Computed values

[DFT (r2SCAN)] Ti3Mo3SnGe [R3] (remark: doubtful): ρ(300 K) = 216.6 micro-ohm cm
[DFT (PBEsol)] AsB2Cs6P3 [P1] (remark: without LO-TO splitting): highest Γ-point phonon frequency = 1111 cm-1
[DFT (r2SCAN)] NiPtV [P-6m2]: formation energy per atom = -0.36 eV atom⁻¹
[DFT (PBEsol)] Sr2PtZn [Amm2]: wavenumber of the lowest-lying optical phonon at the Brillouin zone centre (negative if imaginary) = 76.32 cm-1, electron-phonon coupling parameter = 0.237, electronic mean free path at T = 300 K = 10.29 nm
[DFT (r2SCAN)] ordered BeS0.5Se0.5 [P-4m2], under 8 GPa pressure: volume per atom = 14.6 Å^3/atom
[DFT (r2SCAN)] AlKSeTe [I212121], +2.4% uniaxial deformation along [010]: strain energy per atom = 2.271 meV/atom, σ (uniaxial, tension positive) = 0.932 GPa
[SevenNet-0 (machine-learned potential)] MnSi2 [P6422]: wavenumber of the lowest-lying optical phonon at the Brillouin zone centre (negative if imaginary) = 75.24 cm-1
[DFT (r2SCAN)] Na2AgP [Cmcm]: wavenumber of the lowest-lying optical phonon at the Brillouin zone centre (negative if imaginary) = 68.21 cm-1, direction-averaged lattice contribution to the thermal conductivity at 300 K = 1.724 W m-1 K-1, average lattice thermal conductivity of the isotopically pure crystal at 300 K = 1.726 W m-1 K-1
[r²SCAN+rVV10] Hf3Pt2SSe9 [P3m1], -1% uniaxial deformation along [1-100]: strain energy per atom = 0.946 meV/atom, σ (uniaxial, tension positive) = -1.266 GPa
[OFR2] MoTa2V3 [R-3m]: volume per atom = 15.2 Å^3/atom
[revTPSS] AlAsIn3N3 [Pmm2]: N(E) within ~0.2 eV of E_F = 0.111 states/eV per atom
[DFT (PBEsol)] AsOSc2 [R-3m]: volume per atom = 15.0 Å^3/atom
[BLYP] BeMg3Se2Te2 [Pmm2]: mean clamped-ion dielectric constant = 5.362, isotropically averaged refractive index n(λ → ∞) = 2.316
[DFT (r2SCAN)] CdLiO2Rb [C2/m], +3% biaxial (001) strain at constant perpendicular cell length: total (electronic + ionic) dielectric constant = 9.9
[DFT (PBEsol)] RbCd2BO3Cl2 [R32]: elastic-constant Debye temperature T_D = 185.5 K
[DFT (PBEsol)] WVRu6 [P-6m2]: volume per atom = 13.6 Å^3/atom